## an uncharged 180° domain wall in a CuInP2S6-type monolayer of CuInP2S6, at +2% biaxial strain, started between two rows of mobile ions, two walls per 4 cells
r2SCAN+rVV10 results
remark: not checked against measurements; the wall may be at a saddle, and functionals differ widely
wall line energy γ_DW (negative values indicate a preference for stripes): -12.79 meV/Å
wall width (from the steepest gradient between rows): 5.4 Å
peak polar displacement between the walls normalised to that of the uniformly polarised layer: 1.02

## uncharged 180° domain wall in an NbOI2-type monolayer of NbOBr2, at +2% strain along the metal-oxygen chain axis with the other axis held, started between two pairs of chains, two walls per 2 cells
DFT-PBEsol results
remark: not checked against measurements; the wall may be at a saddle, and functionals differ widely
wall line energy γ_DW (negative values indicate a preference for stripes): 0.63 meV/Å
peak polar displacement between the walls normalised to that of the uniformly polarised layer: 0.99

## uncharged 180° domain wall in an NbOI2-type monolayer of NbOCl2, started within a pair of chains, two walls per 4 cells
DFT (LDA) results
remark: not checked against measurements; the wall may be at a saddle, and functionals differ widely
wall line energy γ_DW (negative values indicate a preference for stripes): 0.35 meV/Å
wall width (from the steepest gradient between rows): 3.4 Å
peak polar displacement between the walls normalised to that of the uniformly polarised layer: 0.98